Relaxed structures from a DFT study of Sc on Hf's site next to Y on Hf's site in HfO2 (P21/c)

They can include metastable forms, forms that only their symmetry keeps from distorting, and reference structures, such as a clean host or a free molecule. Many lattices were held, and may come from another functional. Learned potentials proposed many of the starting structures, and made any amorphous part.

A supercell with the defect (46 Hf, 96 O, 1 Sc and 1 Y atoms, charge -1, net moment 1 μB), relaxed in HSE06:
144
Lattice="-4.2489 10.3633 -5.2169 4.2489 10.3633 5.2169 11.0918 -5.1816 -5.2374" pbc="T T T"
Sc 7.608 5.456 -8.933
O 6.109 6.553 -7.926
O 6.62 3.831 -7.714
O 6.656 9.039 -7.731
O 8.454 0.832 -6.996
O 3.355 6.038 -7.029
O 8.482 6.064 -7.016
O 8.474 11.228 -7.041
Hf 5.092 4.969 -6.765
Hf 5.091 10.144 -6.762
Hf 7.289 2.375 -6.329
Hf 2.211 7.559 -6.315
Hf 7.313 7.55 -6.323
O 9.034 3.449 -6.113
O 9.011 -1.719 -6.041
O 3.912 3.462 -6.027
O 3.934 8.623 -6.047
O 9.028 8.655 -6.026
O -1.079 8.707 -5.933
O 10.801 -3.85 -5.381
O 10.841 1.267 -5.36
O 5.734 11.614 -5.353
O 5.736 1.256 -5.336
O 0.638 6.431 -5.33
O 5.747 6.432 -5.333
O 10.852 6.449 -5.339
O 0.636 11.613 -5.334
O 10.792 11.567 -5.275
O 6.221 3.925 -5.112
O 1.211 9.104 -5.099
O 6.219 9.112 -5.117
O 8.04 1.751 -4.424
O 2.945 6.891 -4.424
O 8.043 6.92 -4.418
O -2.158 12.033 -4.438
O 2.943 12.078 -4.427
O 8.021 12.101 -4.423
Hf 9.765 -2.376 -4.155
Hf 9.769 2.802 -4.164
Hf -0.372 7.912 -4.159
Hf 9.763 8.006 -4.151
Hf 4.668 13.161 -4.157
Hf 9.768 13.183 -4.156
Hf 4.659 2.805 -4.149
Hf 4.664 7.981 -4.148
Hf -0.489 13.154 -4.139
Hf 6.883 0.223 -3.708
Hf 11.989 0.211 -3.708
Hf 1.784 5.372 -3.685
Hf 6.875 5.401 -3.709
Hf 11.98 5.401 -3.701
Hf 1.776 10.575 -3.699
Hf 6.875 10.583 -3.709
Hf 11.98 10.592 -3.696
Hf 6.871 15.76 -3.704
O 8.605 4.329 -3.461
O 8.598 -0.849 -3.437
O 3.49 4.3 -3.404
O -1.699 9.461 -3.424
O 3.489 9.486 -3.417
O 8.592 9.504 -3.42
O 3.496 14.652 -3.448
O 8.577 14.684 -3.428
O 10.417 1.341 -2.75
O 5.324 1.348 -2.736
O 0.232 6.485 -2.711
O 5.311 6.515 -2.733
O 10.405 6.526 -2.737
O 0.174 11.661 -2.727
O 5.305 11.69 -2.734
O 10.414 11.702 -2.71
O 5.307 16.881 -2.729
O 5.795 -1.332 -2.516
O 0.68 3.841 -2.495
O 10.884 3.844 -2.521
O 5.797 3.851 -2.5
O 0.624 9.021 -2.52
O 5.792 9.021 -2.512
O 10.894 9.034 -2.512
O 0.664 14.18 -2.497
O 5.799 14.196 -2.517
O 2.515 0.876 -1.833
O 7.613 0.859 -1.815
O 7.613 6.041 -1.817
O 2.521 6.055 -1.808
O 12.7 6.054 -1.819
O 2.496 11.219 -1.808
O 7.61 11.229 -1.815
O 2.525 16.316 -1.83
Hf 4.219 15.311 -1.556
Hf 4.247 -0.2 -1.536
Hf -0.899 4.955 -1.523
Hf 4.232 4.959 -1.517
Hf 9.334 4.968 -1.548
Hf 4.228 10.141 -1.536
Hf -0.899 10.198 -1.484
Hf 9.332 10.153 -1.536
Hf -0.881 15.34 -1.519
Hf 1.327 2.352 -1.073
Hf 6.447 2.378 -1.09
Hf 11.555 2.375 -1.104
Hf 1.325 7.55 -1.088
Hf 6.439 7.552 -1.092
Hf 11.543 7.564 -1.094
Hf 1.338 12.742 -1.078
Hf 6.447 12.737 -1.089
Y 1.321 17.981 -1.082
O 8.17 3.448 -0.835
O 3.039 3.468 -0.795
O 13.244 3.456 -0.837
O 3.033 8.649 -0.81
O 8.159 8.639 -0.812
O 3.07 13.785 -0.818
O 4.882 6.438 -0.134
O 9.977 6.437 -0.129
O 4.88 11.611 -0.12
O 0.237 3.943 0.114
O 5.352 3.913 0.108
O 10.464 3.931 0.09
O 0.224 9.122 0.104
O 5.356 9.1 0.081
O 10.46 9.113 0.099
O 0.266 14.274 0.117
O 5.364 14.282 0.111
O 0.121 19.55 0.118
O 2.054 6.902 0.788
O 7.179 6.901 0.798
O 12.274 6.921 0.795
O 2.071 12.083 0.809
O 7.193 12.082 0.786
O 2.112 17.299 0.958
Hf 3.779 7.993 1.078
Hf 8.896 7.987 1.073
Hf 3.793 13.171 1.085
Hf 6.01 5.388 1.533
Hf 5.996 10.575 1.517
O 2.592 4.287 1.813
O 2.557 9.473 1.807
O 7.715 9.474 1.813
O 2.62 14.678 1.8
O 4.392 6.472 2.433
O 4.441 11.714 2.49
O 4.856 9.111 2.63
Hf 3.338 10.162 3.698
